r²SCAN run on LaFe3B4O12 (space group R32), +0.75% biaxial strain in the (0001) plane (remark: not the ground state) finished: relative change in the (0001) interplanar spacing = -0.848 %